DFT results

pristine W(110), reaction MoO2(acac)2 → MoO(acac)2* + O* (MoO2(acac)2 = bis(acetylacetonato)dioxomolybdenum) at a full inhibitor layer of butanethiol (bound by BuSH → C4H9S* + ½ H2; 6.1 per nm²), less one molecule per cell,, 1.48 nm² supercell by rev-vdW-DF2//r2SCAN+rVV10 (remark: not checked against measurements; the inhibitors move aside, over an unknown barrier; the reference layer relaxed to a lower form) → reaction energy to the adsorbed products, relative to the separated reactants 1.78 eV
a-HfO2 slab with 6.7 surface OH per nm², reaction HfCl4 → HfCl3* + Cl* at a full inhibitor layer of benzotriazole (bound by benzotriazole + OH* → C6H4N3* + H2O; 4.2 per nm²), less one molecule per cell,, 1.19 nm² supercell by rev-vdW-DF2//r2SCAN+rVV10 (remark: not checked against measurements; one patch of a glass that a learned potential made; other bonds change too) → reaction energy to the adsorbed products, relative to the separated reactants -0.94 eV
bare Mo(110), reaction MoO2Br2 → MoOBr2* + O* at a full inhibitor layer of butanethiol (bound by BuSH → C4H9S* + ½ H2; 5.9 per nm²), 1.54 nm² cell by r2SCAN+rVV10 (remark: not checked against measurements; the inhibitors move aside, over an unknown barrier) → reaction energy to the adsorbed products, relative to the separated reactants -2.42 eV
amorphous MoO3 with 4.1 OH per nm² (a model of molybdenum's native oxide), carrying the product of O-H* + Ru(tmm)(CO)3 → O-Ru(CO)3(tmm·H)*, reaction Ru(CO)3(tmm·H)* + H2 → Ru(CO)2(tmm·H)(H2)* + CO, 1.46 nm² cell by optB88-vdW//r2SCAN+rVV10 (remark: not checked against measurements; one patch of a glass that a learned potential made) → reaction energy to the adsorbed products, relative to the separated reactants 0.80 eV, reaction energy including product desorption, relative to the separated reactants 1.08 eV, reaction energy for desorption of the gaseous product 0.28 eV
bare Ru(10-10), reaction [C6H5N]H* + Ru(EtCp)2 → [C6H5N]Ru(EtCp)* + EtCpH (Ru(EtCp)2 = bis(ethylcyclopentadienyl)ruthenium) at a full inhibitor layer of aniline (bound by aniline → C6H6N* + ½ H2; 3.3 per nm²), 0.92 nm² cell by r2SCAN+rVV10 (remark: not checked against measurements; a spectator ligand has slipped on or left its metal; r2SCAN+rVV10's magnetism here may be an artefact) → reaction energy to the adsorbed products, relative to the separated reactants 2.38 eV
wurtzite CoO(0001) with 5.7 bridging OH per nm² (a model of native cobalt oxide), reaction O-H* + RuCpEt(CO)2 → O-Ru(C5H5)(CO)2* + C2H6 (RuCpEt(CO)2 = dicarbonyl(cyclopentadienyl)(ethyl)ruthenium), 1.40 nm² supercell by optB88-vdW//r2SCAN+rVV10 (remark: not checked against measurements; this method nearly closes the oxide's gap) → reaction energy to the adsorbed products, relative to the separated reactants -0.63 eV, reaction energy including product desorption, relative to the separated reactants -0.21 eV, reaction energy for desorption of the gaseous product 0.42 eV
pristine TiC(100), reaction C4H9S* → C4H9* + S* at a full inhibitor layer of butanethiol (bound by BuSH → C4H9S* + H*; 2.5 per nm²), 1.21 nm² supercell by r2SCAN+rVV10 (remark: this method missed its lab check on layers' densities and losses; a product that is written as adsorbed lies loose; the products may lie far above their lowest places) → reaction energy to the adsorbed products 0.55 eV
bare Cu(111), reaction Ru(tmm)(CO)3 → Ru(tmm)(CO)2* + CO* (Ru(tmm)(CO)3 = tricarbonyl(trimethylenemethane)ruthenium) at a full inhibitor layer of 1,2,4-triazole (bound by triazole → C2H2N3* + ½ H2; 5.4 per nm²), less one molecule per cell,, 1.48 nm² cell by rev-vdW-DF2//r2SCAN+rVV10 (remark: not checked against measurements; a spectator ligand has slipped on or left its metal; the inhibitors move aside, over an unknown barrier) → reaction energy to the adsorbed products, relative to the separated reactants 1.05 eV
pristine TiN(100), reaction Mo(CO)6 → Mo(CO)5* + CO* at a full inhibitor layer of ethanol (bound by EtOH → C2H5O* + ½ H2; 6.7 per nm²), 1.78 nm² supercell by r2SCAN+rVV10 (remark: not checked against measurements) → reaction energy to the adsorbed products, relative to the separated reactants 0.40 eV
amorphous SiO2 with 4.1 OH per nm², reaction O-[C3H9Si]* + GaMe3 → O-GaMe2* + [C3H9Si]Me (GaMe3 = trimethylgallium) at a full inhibitor layer of (dimethylamino)trimethylsilane (bound by SiMe3(NMe2) + H* → SiC3H9* + C2H7N; 2.8 per nm²), less one molecule per cell,, 1.45 nm² cell by rev-vdW-DF2//r2SCAN+rVV10 (remark: not checked against measurements; includes a rearrangement of the surface; one patch of a glass that a learned potential made; the slab has a lower form) → reaction energy to the adsorbed products, relative to the separated reactants -0.02 eV, reaction energy including product desorption, relative to the separated reactants 0.10 eV
bare cubic TaN(100), distorted, reaction C4H12NSi* → CH3* + C3H9NSi* at a full inhibitor layer of bis(dimethylamino)dimethylsilane (bound by SiMe2(NMe2)2 → SiC4H12N* + C2H6N*; 1.3 per nm²), 1.54 nm² cell by RPBE//r2SCAN+rVV10 (remark: r2SCAN+rVV10 missed its lab check on layers' densities and losses; a structure isn't fully relaxed; its electronic state is in doubt; the ideal slab's distortion is peculiar to this cell; the products may lie far above their lowest places) → reaction energy to the adsorbed products 0.59 eV
Si(100)-(2×1), with one NH2 and one H on each dimer, and every NH2 on the same side of the row, reaction [C4H9S]* + HfCl4 → Cl* + [C4H9S]HfCl3 at a full inhibitor layer of butanethiol (bound by BuSH + NH2* → C4H9S* + NH3; 3.4 per nm²), less one molecule per cell,, 1.18 nm² cell by rev-vdW-DF2//r2SCAN+rVV10 (remark: not checked against measurements) → reaction energy to the adsorbed products, relative to the separated reactants -0.60 eV
amorphous WO3 with 4.1 OH per nm² (a model of tungsten's native oxide), reaction O-H* + MoCl5 → O-MoCl4* + HCl, 1.46 nm² cell by HSE06-D3(BJ)//r2SCAN+rVV10 (remark: not checked against measurements; one patch of a glass that a learned potential made) → energy of the separated products relative to the separated reactants, with surface annealing -0.67 eV
a-Al2O3 slab with 7.2 surface OH per nm², reaction [C6H6N]* + WOCl4 → Cl* + [C6H6N]WOCl3 at a full inhibitor layer of aniline (bound by aniline + OH* → C6H6N* + H2O; 4.5 per nm²), less one molecule per cell,, 1.11 nm² supercell by HSE06-D3(BJ)//r2SCAN+rVV10 (remark: not checked against measurements; one patch of a glass that a learned potential made; the slab has a lower form) → reaction energy including product desorption, relative to the separated reactants -0.34 eV
pristine Pt(111), reaction MoO2Cl2 → MoO2Cl* + Cl* at a full inhibitor layer of acetic acid (bound by AcOH → C2H3O2* + ½ H2; 7.2 per nm²), 1.67 nm² supercell by r2SCAN+rVV10 (remark: not checked against measurements; includes a rearrangement of the surface; the inhibitors move aside, over an unknown barrier) → reaction energy to the adsorbed products, relative to the separated reactants -0.69 eV
amorphous Si3N4 surface with 4.3 NH2 nm⁻² and 4.3 NH nm⁻², reaction Ru(tmm)(CO)3 → Ru(tmm)(CO)2* + CO (Ru(tmm)(CO)3 = tricarbonyl(trimethylenemethane)ruthenium) at a full inhibitor layer of phenol (bound by phenol → C6H5O* + H*; 1.7 per nm²), 1.16 nm² supercell by optB88-vdW//r2SCAN+rVV10 (remark: not checked against measurements; its edge-sharing tetrahedra may be unusually reactive; one patch of a glass that a learned potential made; the slab has a lower form) → reaction energy to the adsorbed products, relative to the separated reactants 0.15 eV, reaction energy including product desorption, relative to the separated reactants 0.28 eV